r2SCAN with half a core hole gives an O atom (neighbours In at 2.10 Å (which has 5 O), In at 2.12 Å (5 O), In at 2.16 Å (6 O)) in amorphous mixed oxide of indium, gallium and zinc in the atomic proportions 3:1:1 (quenched structure 8, no defects, broadening of 1 eV, energy axis shifted so the ZnO peak matches experiment) (remark: not checked against measurements; a learned potential made the glass) a σ_peak (O K-edge absorption, 1st of 3 peaks) of 0.90 Mb, an O K-edge absorption cross section at the 2nd of 3 peaks of 0.85 Mb and a peak absorption cross section σ_peak at the oxygen K edge (3rd peak out of 3) of 0.96 Mb.

r2SCAN with half a core hole predicts that an O atom (neighbours Zn at 1.86 Å (which has 4 O), Zn at 1.87 Å (4 O), Zn at 1.93 Å (4 O)) in amorphous mixed oxide of indium, gallium and zinc in the atomic proportions 1:3:6 (quenched structure 8, no defects, broadening of 1 eV, energy axis shifted so the ZnO peak matches experiment) (remark: not checked against measurements; a learned potential made the glass) has a σ_peak (O K-edge absorption, 1st of 2 peaks) of 1.22 Mb and an O K-edge absorption cross section at the 2nd of 2 peaks of 0.59 Mb.

r2SCAN with a full core hole gives an O atom (neighbours Zn at 1.92 Å (which has 4 O), Zn at 1.95 Å (4 O), In at 2.02 Å (5 O)) in amorphous mixed oxide of indium, gallium and zinc in the atomic proportions 1:1:2 (quenched structure 5, no defects, broadening of 1 eV, energy axis shifted so the ZnO peak matches experiment) (remark: not checked against measurements; a learned potential made the glass) a σ_peak (O K-edge absorption, 1st of 4 peaks) of 0.68 Mb, an O K-edge absorption cross section at the 2nd of 4 peaks of 0.67 Mb, a peak absorption cross section σ_peak at the oxygen K edge (3rd peak out of 4) of 0.74 Mb and a σ_abs at the 4th of 4 O K-edge maxima of 0.47 Mb.

r2SCAN with a full core hole predicts that an O atom (neighbours Zn at 1.97 Å (which has 4 O), Zn at 1.99 Å (4 O), Zn at 2.09 Å (4 O), In at 2.16 Å (5 O)) in amorphous InZnO_x (In/Zn = 1/2) (quenched structure 4, no defects, broadening of 1 eV, energy axis shifted so the ZnO peak matches experiment) (remark: not checked against measurements; a learned potential made the glass) has a σ_peak (O K-edge absorption, 1st of 2 peaks) of 0.89 Mb and an O K-edge absorption cross section at the 2nd of 2 peaks of 0.89 Mb.